Calculated properties

formula  space group  functional  result
C8H17NSSi  P-1, triclinic  r2SCAN with spin–orbit coupling  SOC-induced valence-band spin splitting 0.00 meV; valence-band spin-splitting constant 0.00 eV Å; conduction-band spin splitting Δc 0.00 meV; conduction-band spin-splitting coefficient α 0.00 eV Å
C32H30Fe2N4O2  P-1, triclinic  r2SCAN with spin–orbit coupling  SOC-induced valence-band spin splitting 0.00 meV; valence-band spin-splitting constant 0.00 eV Å; conduction-band spin splitting Δc 0.00 meV; conduction-band spin-splitting coefficient α 0.00 eV Å
AgNbO3  Cmcm  r2SCAN with spin–orbit coupling  SOC-induced valence-band spin splitting 0.00 meV; valence-band spin-splitting constant 0.00 eV Å; conduction-band spin splitting Δc 0.00 meV; conduction-band spin-splitting coefficient α 0.00 eV Å
alpha-lithium orthoborate  -  r2SCAN with spin–orbit coupling  SOC-induced valence-band spin splitting 0.00 meV; valence-band spin-splitting constant 0.00 eV Å; conduction-band spin splitting Δc 0.00 meV; conduction-band spin-splitting coefficient α 0.00 eV Å
SrCa3Si2  Pmc21  r2SCAN with spin–orbit coupling  SOC-induced valence-band spin splitting 4 meV; valence-band spin-splitting constant 0.07 eV Å; conduction-band spin splitting Δc 0.00 meV
BiSnF5  Cm, monoclinic  r2SCAN with spin–orbit coupling  SOC-induced valence-band spin splitting 8 meV; conduction-band spin splitting Δc 36 meV; conduction-band spin-splitting coefficient α 0.28 eV Å
C14H8Br2F2O2  P21/c  r2SCAN with spin–orbit coupling  SOC-induced valence-band spin splitting 0.00 meV; valence-band spin-splitting constant 0.00 eV Å; conduction-band spin splitting Δc 0.00 meV; conduction-band spin-splitting coefficient α 0.00 eV Å
Ba2ZrW2N6  R-3m, rhombohedral  r2SCAN with spin–orbit coupling  SOC-induced valence-band spin splitting 0.00 meV; valence-band spin-splitting constant 0.00 eV Å; conduction-band spin splitting Δc 0.00 meV; conduction-band spin-splitting coefficient α 0.00 eV Å